{"compound": "Ba8Au2P", "space_group": "C2/m, No. 12", "system": "(001) surface plane, t_film = 14.8 Å", "method": "r2SCAN+D3(BJ)-ATM", "remark": "doubtful: it includes the strain energy of another functional's geometry", "surface energy [J/m²]": 0.4}
{"compound": "SrNi2In2", "space_group": "C2/m, No. 12", "system": "(110) surface plane, t_film = 11.4 Å", "method": "r2SCAN meta-GGA", "mean distance to the nearest neighbour [Å]": 2.571, "distance between the film's outermost nuclei [Å]": 10.20, "shortest distance between two atoms [Å]": 2.325}
{"compound": "Ta2IrGa3", "space_group": "P63/mmc, No. 194", "system": "zirconium at the tantalum position, substituted fraction x = 1/12", "method": "HSE06 hybrid DFT", "density of states within about 0.4 eV of the Fermi level [states/eV per atom]": 0.414}
{"compound": "calcium zirconium trioxide", "space_group": "Cmcm, No. 63", "method": "DFT (PBEsol)", "hole mass (harmonic mean over directions) [m_e]": 0.951, "shear modulus (Hill average) [GPa]": 68.25, "Young's modulus (Hill average) [GPa]": 176.9, "Poisson's ratio (Hill average)": 0.296, "longitudinal speed of sound in a polycrystal [km/s]": 7.017, "experiment": "CaZrO3 (Pnma): Young's modulus = 180 GPa (ceramic)"}
{"compound": "LiMg3Rh4Zn4", "space_group": "Cm, No. 8", "method": "PET-MAD-S 1.6 (machine-learned potential)", "formation energy [eV per atom]": -0.4}
{"compound": "Ca4MgTe4S", "space_group": "Immm, No. 71", "method": "HSE06 hybrid DFT", "remark": "doubtful: it includes the strain energy of another functional's geometry", "energy of mixing from Ca4MgS5 and Ca4MgTe5 in the Immm structure [meV/atom]": 32.51}
{"compound": "Au7AgGa2Sb2", "space_group": "I4/mmm, No. 139", "system": "neutral vacancy on the gold sublattice (12-fold site), pure-element reservoirs, 24-atom supercell", "method": "r2SCAN+SOC", "remark": "doubtful: it includes the strain energy of another functional's geometry", "formation energy [eV]": 0.6}
{"compound": "Pd4Cu3In2", "space_group": "C2/m", "system": "(010) surface, 8.1 Å film", "method": "r2SCAN meta-GGA", "work function [eV]": 4.5}
{"compound": "Cs2NbSeCl5", "space_group": "I4mm", "system": "Te substituting for Se, 1 in 4", "method": "MS0", "remark": "doubtful: it includes the strain energy of another functional's geometry", "substitution energy [eV]": 1.0}
{"compound": "ordered In0.5Ga0.5Se", "space_group": "P3m1, No. 156", "system": "sheet, 1 ML", "method": "r2SCAN+D3(BJ)", "cleavage energy [J/m²]": 0.3}
{"compound": "L12 VRh3", "system": "niobium at the vanadium position, substituted fraction x = 1/8", "method": "HSE06 hybrid DFT", "density of states within about 0.4 eV of the Fermi level [states/eV per atom]": 0.423}
{"compound": "Y3BiTe2", "space_group": "C2/m", "system": "(010) surface, 13.0 Å film", "method": "HSE06 hybrid DFT", "computed band gap [eV]": 0.0}
{"compound": "In3GaP3Sb", "space_group": "Amm2, No. 38", "method": "PET-OMat-S (machine-learned potential)", "lowest optical phonon at the zone centre (negative if imaginary) [cm⁻¹]": 45.37}
{"compound": "Y2Pt2Bi", "space_group": "P4/mbm, No. 127", "system": "(100) surface plane, t_film = 11.8 Å", "method": "BEEF-vdW", "density of states within about 0.2 eV of the Fermi level [states/eV per atom]": 0.448}
{"compound": "Pd2In3", "space_group": "P-3m1, No. 164", "system": "niobium at the palladium position, substituted fraction x = 1/12", "method": "r2SCAN+rVV10", "remark": "doubtful", "substitution energy [eV]": 2.5}
{"compound": "Sc2AsSe", "space_group": "P4/mmm, No. 123", "system": "neutral arsenic antisite on the scandium site (next to 4 As and 2 Se), supercell of 32 atoms", "method": "WC", "density of states within about 0.4 eV of the Fermi level [states/eV per atom]": 0.430}
{"compound": "CaMg4Au2", "space_group": "P42/mnm", "method": "r2SCAN+SOC", "remark": "doubtful: it includes the strain energy of another functional's geometry", "formation energy [eV per atom]": -0.5}
{"compound": "Nb4AlC2As", "space_group": "P-6m2, No. 187", "system": "(11-20) surface plane, t_film = 4.8 Å", "method": "HSE12s", "computed band gap [eV]": 0.0}
{"compound": "K2Sc2TeSeS2", "space_group": "Cm", "method": "MACE-MPA-0 (machine-learned potential)", "formation energy [eV per atom]": -1.6}
{"compound": "HfAgZn", "space_group": "P-6m2, No. 187", "system": "(11-20) surface plane, t_film = 11.3 Å", "method": "DFT-LDA", "work function [eV]": 4.4}
{"compound": "Ba3CaRu2O9", "space_group": "P63/mmc", "method": "PBEsol+DMFT", "remark": "not the ground state; doubtful: the result may owe much to the strain of another method's geometry", "largest lasting moment of a d shell in the paramagnet [μB]": 1.592, "largest instantaneous moment of a d shell [μB]": 2.143}
{"compound": "Cu4MnTe4", "space_group": "I-42m, No. 121", "method": "DFT-LDA", "density of states within about 0.4 eV of the Fermi level [states/eV per atom]": 0.472, "spin polarisation near the Fermi level [%]": 32.51, "largest spin moment on one atom [μB]": 3.481}
{"compound": "InGa7Se4S4", "space_group": "Pm", "method": "r2SCAN+D3(BJ)", "lattice constant a [Å]": 6.415, "lattice constant b [Å]": 3.702, "lattice constant c [Å]": 15.96}
{"compound": "Au4Cu", "space_group": "I4/mmm, No. 139", "system": "(001) surface plane, t_film = 9.7 Å", "method": "HSE06 hybrid DFT", "density of states within about 0.2 eV of the Fermi level [states/eV per atom]": 0.232}
{"compound": "Pd13Tl9", "space_group": "P-3m1", "system": "neutral Pd vacancy (site 1 of 4), 44-atom cell, Tl-rich", "method": "DFT-LDA", "remark": "doubtful: it includes the strain energy of another functional's geometry", "formation energy [eV]": 1.0}
{"compound": "black zinc diphosphide", "method": "HSE06 hybrid DFT", "computed widest gap near the Fermi level [eV]": 1.459, "computed gap between filled and empty levels [eV]": 1.459, "experiment": "band gap = 1.6 eV (black modification (type 2), single crystal, 2 K, from D exciton series, E perpendicular to c)"}
{"compound": "MgCu6O8", "space_group": "Fm-3m, No. 225", "method": "DFT-LDA", "density of states within about 0.4 eV of the Fermi level [states/eV per atom]": 0.441}
{"compound": "VIr5", "space_group": "Cmmm, No. 65", "method": "DFT (PBEsol)", "density of states within about 0.2 eV of the Fermi level [states/eV per atom]": 0.635, "shear modulus (Hill average) [GPa]": 231.3, "Young's modulus (Hill average) [GPa]": 572.5, "Poisson's ratio (Hill average)": 0.237, "longitudinal speed of sound in a polycrystal [km/s]": 5.750, "transverse speed of sound in a polycrystal [km/s]": 3.374}
{"compound": "iridium(IV) oxide", "space_group": "P42/mnm, No. 136", "system": "cobalt at the iridium position, with 12.5% cobalt", "method": "TM", "density of states within about 0.4 eV of the Fermi level [states/eV per atom]": 0.486}
{"compound": "Fe2CoNi", "space_group": "R3m, No. 160", "system": "(11-20) surface plane, t_film = 4.9 Å", "method": "r2SCAN+rVV10", "magnetic moment [μB per atom]": 2.2}
{"compound": "perovskite lanthanum indium oxide", "system": "arsenic at the oxygen position (3-fold site), substituted fraction x = 1/24", "method": "r2SCAN+D3(BJ)-ATM", "net spin moment of the cell [μB]": 1, "largest spin moment on one atom [μB]": 0.414}
{"compound": "Ni2Cu3Al3", "space_group": "P-62m, No. 189", "method": "HSE06 hybrid DFT", "computed band gap [eV]": 0.0}